crystal, case, method, remark, s-orbital spin population in the atom's PAW sphere [electrons], p contribution to the atom's net spin in its projector augmented-wave (PAW) sphere [electrons], on-site d spin population (PAW sphere) [electrons]
amorphous InGaZnO4 generated with a cooling rate of 270 K/ps, "In atom (neighbours O at 2.04, 2.25 and 2.36 Å; H at 1.92 Å; nearest metal In at 3.30 Å; 1.8 Å from the defect) with the most spin in its sphere at an O vacancy holding one H (charge 0; as H on metal; the missing O was bonded to 2 In and 1 Zn; nearest metals In at 1.8 Å, In at 2.0 Å, In at 2.6 Å, Ga at 3.2 Å and Ga at 3.3 Å)", HSE06 on r2SCAN geometries, a learned potential made the glass; this form is never the stable one in HSE06, 0.155, 0.092, 0.004